Simulation summary

At the PBEsol on r2SCAN geometries level, one impact of a neutral 25 eV Ar atom on Cl-covered monoclinic HfO2(-111) with 2.3 terminal (on-top) and 6.9 bridging Cl per nm² (incident along the surface normal, impact point 0.1 Å from the centre of the widest gap among the topmost atoms, path 0.14 Å from O at 0.6 Å below the top and 1.89 Å from Hf at 0.1 Å below the top, substrate at 0 K) (remark: not checked against measurements; one trajectory, not a mean) shows a net energy change of the relaxed slab plus any departed species at rest, relative to the pristine slab and the free projectile of 2.05 eV.
At the RPBE on r2SCAN geometries level, one impact of a neutral 25 eV Ar atom on Si(111), with one H on each top Si atom, after 5.2 exchanges per nm² of H for Br (incident along the normal, on a line that passes 0.73 Å from Br 2.2 Å above the top and 0.72 Å from Si at the top, slab at 0 K) (remark: not checked against measurements; one trajectory, not a mean) shows a net energy change of the relaxed slab plus any departed species at rest, relative to the pristine slab and the free projectile of 4.16 eV.